Simulation summary

Ruddlesden–Popper Sr3Ti2O7 (I4/mmm), nitrogen atom occupying an oxygen lattice site (site 3 of 3), with 3.57% nitrogen / PBE / computed widest gap in the density of states around E_F 0.925 eV / computed HOMO-LUMO gap 0.304 eV [measured: undoped Sr3Ti2O7 (layered perovskite, I4/mmm): band gap 3.2 eV]